compound; system; theory; remark; result
4-layer stack of BN in Ab Ba Ab Ba stacking; sites lettered from the bottom, anions in capitals; optB86b-vdW; not checked against measurements; "avg. ESP at layer 2 atoms minus avg. ESP at layer 1 atoms (bottom-up numbering) 23.9 mV; avg. ESP at layer 3 atoms minus avg. ESP at layer 2 atoms (bottom-up numbering) 0.0 mV; avg. ESP at layer 4 atoms minus avg. ESP at layer 3 atoms (bottom-up numbering) -23.9 mV"
5-layer stack of MoS2 in AbA CaC AcA BaB AbA stacking; sites lettered from the bottom, anions in capitals; rev-vdW-DF2; not checked against measurements; "avg. ESP at layer 2 atoms minus avg. ESP at layer 1 atoms (bottom-up numbering) 70.0 mV; avg. ESP at layer 3 atoms minus avg. ESP at layer 2 atoms (bottom-up numbering) 1.3 mV; avg. ESP at layer 4 atoms minus avg. ESP at layer 3 atoms (bottom-up numbering) 61.7 mV; avg. ESP at layer 5 atoms minus avg. ESP at layer 4 atoms (bottom-up numbering) -9.0 mV"